Simulation summary

- intermetallic Mg5Ag6Pb in Immm: PET-MAD-S 1.6 (machine-learned potential) (remark: without LO-TO splitting) highest optical phonon frequency at Γ 262 1/cm
- intermetallic CoPt3 in I4/mmm: PET-OMat-S (machine-learned potential) (remark: without LO-TO splitting) highest optical phonon frequency at Γ 186 1/cm